1. CrMoCN in #156: MACE-MPA-0 (machine-learned potential) (remark: without LO-TO splitting) top zone-centre optical mode 634 cm^-1
2. WPd4 in I4/m: PET-OMat-S (machine-learned potential) (remark: without LO-TO splitting) top zone-centre optical mode 211 cm^-1
3. ZnSnPSb in #9: PET-OMat-S (machine-learned potential) (remark: without LO-TO splitting) top zone-centre optical mode 305 cm^-1
4. Ag2Te2Se in C2/m: DFT (PBEsol) (remark: without LO-TO splitting) top zone-centre optical mode 167 cm^-1
5. VNiGa in P63/mmc: DFT (PBEsol) (remark: without LO-TO splitting) top zone-centre optical mode 287 cm^-1
6. Zn$_4$STe$_3$ in #121: DFT (PBEsol) (remark: without LO-TO splitting) top zone-centre optical mode 288 cm^-1
7. Nb5SiAs2 in I4/mcm: DFT (PBEsol) (remark: without LO-TO splitting) top zone-centre optical mode 409 cm^-1
8. Sc$_2$Ni$_6$Si in #164: DFT (PBEsol) (remark: without LO-TO splitting) top zone-centre optical mode 465 cm^-1
9. Re2SSeTe2 in P-1: rVV10 (remark: without LO-TO splitting) top zone-centre optical mode 399 cm^-1
10. ZrTi$_2$Fe$_3$ in #123: DFT (PBEsol) (remark: without LO-TO splitting) top zone-centre optical mode 364 cm^-1
11. Mn5Ni in P-62m: r2SCAN meta-GGA (remark: without LO-TO splitting) top zone-centre optical mode 300 cm^-1
12. Ga5N2As2Sb in R3m: DFT (PBEsol) (remark: without LO-TO splitting) top zone-centre optical mode 601 cm^-1
13. HfZr5C4 in C2/m: MACE-MPA-0 (machine-learned potential) (remark: without LO-TO splitting) top zone-centre optical mode 585 cm^-1
14. HfNi2Si2 in P4/nmm: DFT (PBEsol) (remark: without LO-TO splitting) top zone-centre optical mode 456 cm^-1
15. Cu$_6$Zn$_5$Ge in #10: DFT (PBEsol) (remark: without LO-TO splitting) top zone-centre optical mode 225 cm^-1
16. Zr$_4$Sb$_2$AsP in #164: DFT (PBEsol) (remark: without LO-TO splitting) top zone-centre optical mode 380 cm^-1
17. NbCu$_2$ in #191: DFT (PBEsol) (remark: without LO-TO splitting) top zone-centre optical mode 253 cm^-1
18. Sr$_5$N$_2$S$_2$ in #12: r2SCAN meta-GGA (remark: without LO-TO splitting) top zone-centre optical mode 381 cm^-1
19. YNiSiN in #129: MACE-MPA-0 (machine-learned potential) (remark: without LO-TO splitting) top zone-centre optical mode 669 cm^-1
20. La3Pd2Si2N3 in I4/mmm: DFT (PBEsol) (remark: without LO-TO splitting) top zone-centre optical mode 808 cm^-1
21. W2Mo5 in I4/mmm: PET-MAD-S 1.6 (machine-learned potential) (remark: without LO-TO splitting) top zone-centre optical mode 236 cm^-1
22. HfRuPtSi$_2$ in #119: PET-OMat-S (machine-learned potential) (remark: without LO-TO splitting) top zone-centre optical mode 558 cm^-1
23. LiAgSO$_4$ in #82: DFT (PBEsol) (remark: without LO-TO splitting) top zone-centre optical mode 1042 cm^-1
24. Zr4S7Se in Cm: rVV10 (remark: without LO-TO splitting) top zone-centre optical mode 312 cm^-1